r2SCAN+rVV10 gives the reaction In-O + HF → In-F + H-O of one molecule with one In-O bond in amorphous InGaZnO4 (at one 2.15 Å bond picked as typical, with the attacked In bonded to 5 O, and the leaving O to 1 Ga, 1 Zn and 2 In at angles of 105°, 106° and 120° to the bond, before the molecule comes) (remark: a learned potential made the glass) a Bader charge on the attacked In atom of 1.89 e and an atoms-in-molecules (AIM) net charge of the leaving oxygen of -1.27 e.